Computed values

Within DFT-PBEsol, Sn<sub>6</sub>SSe<sub>3</sub>Te<sub>2</sub> (space group No. 8) (on the lattice of Ge6SSe3Te2) is found to have a mean distance to the nearest neighbour of 2.824 Å and a mean distance from the Sn site to its first shell of neighbours of 2.850 Å. Within DFT-PBEsol, HfTi<sub>3</sub>O<sub>8</sub> (space group No. 21) (+4.5% biaxial strain in the (010) plane, other dimensions held) is found to have a mean distance to the nearest neighbour of 2.014 Å, a shortest distance from Ti to its first shell of neighbours of 1.986 Å and a longest distance from Ti to its first shell of neighbours of 2.055 Å.